DFT results

monoclinic NaAuBaSe2 in P2/c, monoclinic, on the lattice of NaAuPbSe2 / DSH+SOC / computed band gap 3.12 eV